Compound  System  Method  Remark  Potential energy referenced to the undisturbed surface and a distant projectile [eV]
uncovered W(110) substrate  one impact of a neutral 15 eV Ar atom, incident along the normal, aimed at a point 0.1 Å from the middle of the widest gap between the top atoms, on a line that passes 1.57 Å from W at the top and 1.73 Å from W at the top, slab at 0 K, at the moment of the greatest force on the projectile  RPBE on r2SCAN geometries  not checked against measurements; one trajectory, not a mean  13.13